DFT results

## V_Si near the interface of SiO₂ on the 4H polytype of SiC, (112̄0) face, at a depth of 3.8 Å in the 4H-SiC from interface 1, site bound to 4 C
HISS results
remark: one site in one model; one charge is only metastable; the same calculation in HSE06 missed its lab check
ε(-3/-4) − E_VBM, 4H-SiC: 3.93 eV